| crystal | symmetry | system | method | remark | activation energy for Hf-vacancy-mediated diffusion at equilibrium under Hf-rich conditions, referenced to the most stable site [eV] | equilibrium activation energy for diffusion by the Hf vacancy mechanism, relative to its most stable site (B-rich limit) [eV] |
|---|---|---|---|---|---|---|
| HfB2 | P6/mmm | dissolved W, rich limits set by the pure elements or spontaneous vacancies, ignoring other compounds | PBEsol on r²SCAN geometries | the same calculation in r2SCAN missed its lab check; may not be converged with the cell's size; this route is in doubt | 11.75 | 8.52 |